Computed values

According to PET-OMAD-S (machine-learned potential), CuAgZnGeS4 in I-4, No. 82 (+1.12% shear, axes [110] and [001]) has a strain energy Es of 0.297 meV per atom and a τ_shear of 0.428 GPa.
At the r2SCAN level, BeZn3SeTe3 in Cm, No. 8 shows a static k value of 9.7.
At the SevenNet-l3i5+D3(BJ) (machine-learned potential) level, MgZnPb2Br8 in C2/m, No. 12 shows a volume of 30.4 Å³ per atom.
According to rigid-ion Morse (force field), Zn4SnSiO8 in F-43m, No. 216 has a lowest q = 0 optical phonon frequency ν_opt (minus sign if imaginary) of 113.3 cm^-1.
At the PBEsol level, NbWO4 in Cmmm, No. 65 shows a volume of 11.3 Å³ per atom.
At the HSE06 level, CsH2PO3S in Cm, No. 8 shows a theoretical Eg of 5.85 eV.
According to PET-OMat-S (machine-learned potential), SrTiF5 in C2/c, No. 15 (pressure: 4.5 GPa) has a volume of 14.8 Å³ per atom.
According to r2SCAN, SrCaAuGa in R3m, No. 160 has a density of 5.004 g/cm³, an average nearest-neighbour interatomic distance of 2.909 Å, a lattice parameter a of 4.497 Å, a c lattice constant of 22.41 Å and a mean distance between the gold site and the 3 closest atoms of 2.597 Å.
At the PET-OMat-S (machine-learned potential) level, Ta4CuAu2 in Cmmm, No. 65 (lattice fixed to that of Ta4CuNi2) shows a lowest q = 0 optical phonon frequency ν_opt (minus sign if imaginary) of 74.69 cm^-1.
According to LDA, CaInCl3 in Cmcm, No. 63 has a formation energy of -1.94 eV/atom.
According to PBEsol, NaLiCa2AsP in Pm, No. 6 (2:2 superlattice) has a modulus of rigidity (Hill average) of 21.31 GPa, a polycrystalline Young's modulus (Hill) of 54.08 GPa, a Poisson's ratio (Hill) of 0.269, a longitudinal wave velocity of the polycrystalline aggregate of 5.261 km/s, a polycrystalline transverse sound velocity of 2.958 km/s and a Debye temperature ΘD from the average sound velocity of 337.2 K.
According to PET-MAD-S 1.6 (machine-learned potential), TiTaMnNi in F-43m, No. 216 has a lowest q = 0 optical phonon frequency ν_opt (minus sign if imaginary) of 109.4 cm^-1.
According to r2SCAN+D3(BJ)-ATM, LuScNb2O8 in Cm has a volume of 14.2 Å³ per atom.
At the rVV10 level, LuHAt2 in P63/mmc, No. 194 shows a volume of 27.8 Å³ per atom.
According to HSE06, Hf3S2Se3Te in P3m1, No. 156 (remark: doubtful: it includes the strain energy of another functional's geometry) has a formation energy of -1.49 eV/atom.
According to r2SCAN, SrMgPO4F in C2/c, No. 15 (lattice fixed to that of CaMgPO4F) has an average nearest-neighbour interatomic distance of 1.713 Å and a mean distance between the strontium site and the 7 closest atoms of 2.495 Å.
According to PBEsol, PbSn3Se2S2 in Cmmm, No. 65 has a volume of 25.5 Å³ per atom.
According to PET-MAD-S 1.6 (machine-learned potential), BaSrAg2P2 in P-3m1, No. 164 ((0001)-plane biaxial strain: -3.6%) has a strain energy Es of 29.26 meV per atom and a half-trace of the in-plane stress tensor (compression negative) of -5.504 GPa.
According to LDA, Ca6Te2S3Se in C2 has a theoretical smallest direct gap of 2.205 eV.
At the r2SCAN level, Mn2RhGe in P4/mmm shows a formation energy of -0.35 eV/atom.
According to AK13, Ba2ZnTe2F2 in P-4m2 has an average electronic part of the relative permittivity of 4.787 and a long-wavelength refractive index n∞ averaged over polarisation directions of 2.188.
At the PBE0 level, Ba3SSe2 in P-3m1 shows a theoretical Eg of 3.51 eV.
At the optB88-vdW level, WNbSi in Pmmn, No. 59 shows a N(E) within ~0.2 eV of EF of 0.553 states/eV per atom.
At the LDA+U level, Ba3CuN2O in P4/mmm, No. 123 (remark: doubtful: a missing or small moment may come from starting with too little spin, or none) shows a N(E) within ~0.2 eV of EF of 0.456 states/eV per atom.
At the HSE06 level, MgCdZn2S4 in I-42m, No. 121 (+1.5% [110] uniaxial strain) shows a theoretical Eg of 3.18 eV.
According to r2SCAN, SrPt3Ga2 in P6/mmm has a formation energy of -0.95 eV/atom.
At the r2SCAN level, CdAlSbSe in R3m shows a Debye temperature ΘD from the average sound velocity of 239.7 K.
According to PBEsol, Mo4GaC2As in P-6m2, No. 187 has a volume of 13.1 Å³ per atom.
According to PBEsol, Cd4Co in I4/m, No. 87 (remark: without LO-TO splitting) has a highest-frequency Γ mode without LO–TO splitting of 204 cm^-1.
At the HSE06 level, MgCd2S2Se in Imm2 shows a lattice parameter a of 4.174 Å, a unit-cell parameter b of 4.185 Å, a c lattice constant of 17.64 Å, a density of 4.227 g/cm³, an average nearest-neighbour interatomic distance of 2.527 Å and a distance from cadmium to the closest atom in its first coordination shell of 2.549 Å.
According to HSE06+D3(BJ), ordered Sn2Se2.5S0.5 in P2/m, No. 10 has a theoretical Eg of 0.00 eV.
According to LDA, Sr2MnI6 in P-31m, No. 162 (remark: doubtful) has a CBM effective mass of 6.38 mₑ.